DFT results

With DFT (PBEsol), we obtain for Pb2ZrSnO6 [Pmm2] a ρ of 8.494 g/cc, an avg. NN distance rNN of 2.129 angstrom, an a-axis lattice constant of 4.109 angstrom, a b-axis lattice constant of 8.174 angstrom, a c-axis length of 4.193 angstrom and a ⟨dNN⟩ (Pb site, 4-fold coordination) of 2.571 angstrom.